Simulation summary

[RPBE-D3//r2SCAN+rVV10] HNEt2 adsorbed on bare Si(100), with buckled dimers (p(2×2)), coverage 0.85 per nm², intact (remark: the same calculation in r2SCAN+rVV10 missed its lab check): adsorption energy (negative if bound) = -1.67 eV
[ωB97X-D3(BJ)] gaseous PtF2, name: platinum difluoride: harmonic wavenumber (mode 1 of 4 in ascending order) = 159 cm-1, harmonic wavenumber (mode 2 of 4 in ascending order) = 161 cm-1, harmonic wavenumber (mode 3 of 4 in ascending order) = 668 cm-1, harmonic wavenumber (mode 4 of 4 in ascending order) = 727 cm-1
[transition-state theory on optB88-vdW//r2SCAN+rVV10] bare ruthenium(0001), reaction C6H15O3Si* + H2 → Si(nPr)(OMe)3 + H* at a full inhibitor layer of trimethoxy(propyl)silane (bound by Si(nPr)(OMe)3 → SiC6H15O3* + ½ H2; 1.9 per nm²), 1.57 nm² cell, gas at 10 Pa (remark: r2SCAN+rVV10 missed its lab check on layers' densities and losses; a barrierless path may exist; a higher saddle may lie on the way; the adsorbed molecule has a nearly broken bond; the loss may only thin the layer; the reference surface relaxed to a lower form): log10 of the net rate per site in s⁻¹, ignoring competing reactions (150 °C) = 2.5, log10 of the net rate per site in s⁻¹, ignoring competing reactions (250 °C) = 3.5, log10 of the net rate per site in s⁻¹, ignoring competing reactions (350 °C) = 3.6, log10 of the net rate per site in s⁻¹, ignoring competing reactions (450 °C) = 3.4
[HSE06 on r2SCAN+rVV10 geometries] scandium-doped wurtzite AlN (50% of cation sites), (0001) film at -2% biaxial strain, one quasi-random Al24Sc24N48 cell, lowest unconstrained path found for polarization reversal in 48 formula units (remark: not checked against measurements): switching barrier = 55.0 meV per formula unit